With r²SCAN, we obtain for Rb2Pd3S4 (space group Fmmm) a shear modulus of 11 GPa and a Young's modulus of 28 GPa.

With r²SCAN, we obtain for ScNdGe (space group I4/mmm) a shear modulus of 48 GPa and a Young's modulus of 118 GPa.

Calculations on LiSiB (space group F-43m) with r²SCAN yield a shear modulus of 143 GPa and a Young's modulus of 308 GPa.

With r²SCAN, we obtain for V3Cr2Sc3Co4O16 (space group P2) a shear modulus of 70 GPa and a Young's modulus of 186 GPa.